First-principles data

We ran DFT-HSE06 on a neutral W vacancy defect (10-fold site) in W2B3 in Imm2, orthorhombic (periodic cell with 25 atoms) and found that its electronic density of states near the Fermi level (within about 0.4 eV) is 0.182 states/eV per atom.